{"compound": "WMo2TiSe8", "space_group": "P3m1", "method": "HSE06+D3(BJ)", "N(E) within ~0.4 eV of E_F [states/eV per atom]": 0.084}
{"compound": "Ge2Bi2Te5", "system": "sheet", "method": "GGA-PBEsol", "calculated E_g^dir [eV]": 0.924}
{"compound": "Mg5CuIn", "space_group": "P4/mmm", "method": "r²SCAN", "N(E) within ~0.2 eV of E_F [states/eV per atom]": 0.300}
{"compound": "carbon dioxide (CO2)", "space_group": "P4_2/mnm", "system": "at 2 gigapascals", "method": "r²SCAN", "calculated band gap E_g [eV]": 7.21}